Simulation summary

At the sX-LDA level, rhombohedral yttrium oxide (Y₃O) (R3̄c) shows a calculated bandgap of 0.00 eV.
At the GFN1-xTB (tight binding) level, 51R-SiC (R3m) (+3.6% [0001] uniaxial strain, lateral dimensions fixed) shows a calculated bandgap of 2.19 eV. In experiments on unstrained SiC (phase not stated), the band gap is 3.2 eV.
According to HSE06, monoclinic barium uranium lithium sulfide (Ba₂ULi₂S₅) (C2/m) has a calculated bandgap of 1.72 eV.
At the HSE06 level, orthorhombic lanthanum lutetium tantalum oxide (LaLu₂TaO₇) (Cmcm) (under biaxial strain of -0.75% in the (001) plane) shows a calculated bandgap of 5.13 eV.
At the SCAN level, SiPb (I-4m2) shows a calculated bandgap of 0.00 eV.
At the HSE06+D3 level, triclinic C₆H₁₄N₄O₄S₂ (P1̄) (pressure: 0.5 GPa) shows a calculated bandgap of 3.62 eV.
According to MS2, monoclinic Li₃NaH₄Se₄ (P2) has a calculated bandgap of 3.37 eV.
According to optPBE-vdW, rhombohedral rubidium chromium selenide (RbCrSe₂) (R3̄m) (AFM ↑↓↑↓) has a calculated bandgap of 1.01 eV.
At the HSE06 level, monoclinic AlB₃P₃As (Cm) shows a calculated bandgap of 1.24 eV.
According to HSE06, tetragonal ordered Hf₀.₅Ti₀.₅Ag₅ (I4/mmm) (under uniaxial strain of -0.5% in the [001] direction) has a calculated bandgap of 0.00 eV.
At the HSE12s level, rhombohedral Eu-Cu-Al compound EuCu₂Al (R3̄m) shows a calculated bandgap of 0.00 eV.
At the mBEEF level, tetragonal cadmium hafnium nitride (CdHfN₂) (I4₁/amd) shows a calculated bandgap of 0.95 eV.
At the HSE06 level, Co3Pd2Fe3 (P3m1) (on the lattice of Co3Pd2Ge3) shows a calculated bandgap of 0.00 eV.
At the HSE12s level, orthorhombic Hf-Mo compound Hf₁₁Mo (Immm) shows a calculated bandgap of 0.00 eV.
According to HSE06, trigonal magnesium mercury zinc selenide (Mg₃HgZn₄Se₈) (P3m1) has a calculated bandgap of 1.54 eV.
At the HSE06 level, monoclinic HfCu₂SSe₂ (C2/m) (under uniaxial strain of +1.2% in the [010] direction) shows a calculated bandgap of 1.60 eV.
According to LDA, trigonal SnHf₃Se₇Te (P3m1) (under biaxial strain of +2.4% in the (0001) plane) has a calculated bandgap of 0.00 eV.
At the HSE06 level, rhombohedral tantalum titanium carbide (Ta₄TiC₅) (R3̄m) shows a calculated bandgap of 0.00 eV.
According to PBE0, Cd2Zn3S3Se2 (R3m) (+1.6% uniaxial strain along [0001]) has a calculated bandgap of 2.87 eV.
At the HSEsol level, cubic magnesium tin fluoride (MgSnF₆) (Fm3̄m) shows a calculated bandgap of 7.37 eV.
According to evGW0@r2SCAN, rhombohedral Pb₂K₂AsP (R3m) has a calculated bandgap of 0.43 eV.
At the HSE06 level, rhombohedral Y-Ni-Ga-Al compound YNi₄Ga₂Al (R3̄m) shows a calculated bandgap of 0.00 eV.
At the HSE06 level, trigonal strontium silver sulfide (SrAg₂S₂) (P3̄m1) shows a calculated bandgap of 1.79 eV.
At the PBEsol level, monoclinic Fe-Pt-Ni compound Fe₂Pt₃Ni₂ (Cm) (under biaxial strain of -1% in the (010) plane) shows a calculated bandgap of 0.00 eV.